Simulation summary

1. AlInGa₃P₅ [Cm, no. 8]: DFT-LDA (remark: doubtful: it includes the strain energy of another functional's geometry) enthalpy of formation -0.39 eV atom⁻¹
2. RbNiBr₃ [P6₃/mmc, no. 194], neutral missing nickel atom, cell size N_atoms = 30: DD-PBE0 (remark: not the ground state; doubtful: the k-mesh, or the interpolation on it, may be too coarse) calculated max. energy gap near E_F 2.560 eV
3. Y₈GeAs₃Te₃ [R3̄m, no. 166], neutral hydrogen at an interstitial site, cell size N_atoms = 30: HSE mean density of states in a window of roughly ±0.4 eV centred on E_F 0.339 states/eV per atom
4. Ba₄InO [I4₁/a, no. 88], (001) surface, slab thickness = 18.0 Å: SevenNet-0 (machine-learned potential) γ_surf 0.12 J/m²
5. AgMnBr3 [C2/m], neutral Mn-on-Ag antisite, 30-atom cell: GGA-PBEsol total magnetic moment per cell 34 μ_B, maximum atom-resolved spin moment 4.444 μ_B
6. defect chalcopyrite ZnGa₂Se₄, zinc-site cadmium, 1 out of 5: r²SCAN substitution energy 0.20 eV
7. ScTaCo₂Bi₂ [Pmn2₁, no. 31], (100) surface, slab thickness = 6.4 Å: r2SCAN+rVV10 conduction band minimum below the vacuum level 4.11 eV
8. Cs₂UO₄ [I4/mmm, no. 139]: DD-r2SCANH calculated max. energy gap near E_F 4.764 eV, calculated HOMO-LUMO gap 4.764 eV
9. Ga₄NP₃ [Pmm2, no. 25], phosphorus-site sulfur (site 1 of 2), 1 out of 12: HSE calculated max. energy gap near E_F 0.591 eV, calculated HOMO-LUMO gap 0.000 eV
10. Cd3Se2Te [Fdd2], P substituting for Se (site 2 of 3), 1 in 8: PET-OMat-S (machine-learned potential) substitution energy 1.66 eV
11. InGaPAs [P2]: TASK calculated max. energy gap near E_F 1.405 eV, calculated HOMO-LUMO gap 1.405 eV
12. RuRh₄Pt₄, (100) thin film, about 8 Å thick, orientation given in the ordered crystal's axes, with palladium in place of the outermost platinum: HISS WF 4.29 eV